Q: What does DFT (r2SCAN) give for B20 ruthenium monosilicide?
A: The square of the largest thickness-shear coupling factor k is 2.4 %, the largest effective transverse piezoelectric coefficient of a clamped film is 1.27 C/m² and the largest piezoelectric energy harvesting (PEH) figure of merit is 3.6 GPa.

Task: estimate the r2SCAN+U and HSE06 result for MgO10V5 [P1, No. 1].
Answer: square of the largest thickness-shear coupling factor k 2.0 %, largest effective transverse piezoelectric coefficient of a clamped film 0.65 C/m² and largest piezoelectric energy harvesting (PEH) figure of merit 2.8 GPa